With r2SCAN+rVV10, we obtain for RhSbTe4 (space group P2/m) a single-crystal elastic constant C44 of 35.0 GPa, a single-crystal elastic constant C55 of 31.9 GPa, a single-crystal elastic constant C66 of 25.2 GPa, a single-crystal elastic constant C15 of 5.6 GPa, a single-crystal elastic constant C25 of -16.2 GPa and a single-crystal elastic constant C35 of 16.4 GPa.
With r²SCAN, we obtain for monoclinic Gd(OH)2Cl (space group P21/m, no. 11) a single-crystal elastic constant C11 of 95.9 GPa, a single-crystal elastic constant C12 of 47.6 GPa, a single-crystal elastic constant C13 of 18.3 GPa, a single-crystal elastic constant C22 of 146 GPa, a single-crystal elastic constant C23 of 50.6 GPa and a single-crystal elastic constant C33 of 95.2 GPa.
With r²SCAN, we obtain for tetragonal intermetallic IrPd3Al4 (space group P4/mmm, no. 123) a single-crystal elastic constant C11 of 277 GPa, a single-crystal elastic constant C12 of 130 GPa, a single-crystal elastic constant C13 of 171 GPa, a single-crystal elastic constant C33 of 203 GPa, a single-crystal elastic constant C44 of 104 GPa and a single-crystal elastic constant C66 of 95.7 GPa.
With r²SCAN, we obtain for tetragonal intermetallic SrPd2Ga2 (space group P4/nmm, no. 129) a single-crystal elastic constant C11 of 125 GPa, a single-crystal elastic constant C12 of 55.4 GPa, a single-crystal elastic constant C13 of 79.8 GPa, a single-crystal elastic constant C33 of 107 GPa, a single-crystal elastic constant C44 of 30.9 GPa and a single-crystal elastic constant C66 of 9.3 GPa.